First-principles data

monoclinic BaZn2(AsO4)2 [P21/c] | r2SCAN (on a learned potential's structures, which DFT didn't relax again where its forces were small, with any size correction from that potential's own relaxations) | migration energy E_m for 3D diffusion of H_i: 0.754 eV
monoclinic tristrontium magnesium disilicate (Sr3MgSi2O8) [C2/c] | r2SCAN (on a learned potential's structures, which DFT didn't relax again where its forces were small, with any size correction from that potential's own relaxations) | migration energy E_m for 3D diffusion of H_i: 1.221 eV
triclinic Ca2AlTiSi2O9F [P1] | r2SCAN (on a learned potential's structures, which DFT didn't relax again where its forces were small, with any size correction from that potential's own relaxations) | migration energy E_m for 3D diffusion of H_i: 0.717 eV
tetragonal HfZr3O8 (hafnium zirconium oxide) [I-42m] | r2SCAN (on a learned potential's structures, which DFT didn't relax again where its forces were small, with any size correction from that potential's own relaxations) | migration energy E_m for 3D diffusion of H_i: 0.456 eV